Computed values

| compound | symmetry | case | theory | N(E) within ~0.2 eV of E_F [states/eV per atom] | strain-induced change in total energy [meV per atom] | average in-plane stress (σ_xx + σ_yy)/2 (tensile > 0) [GPa] |
|---|---|---|---|---|---|---|
| rhombohedral LaYBi₂ | #166 | biaxially strained by +1% in the (10-10) plane, cell otherwise fixed | DFT (r2SCAN) | 0.101 | 2.624 | 1.216 |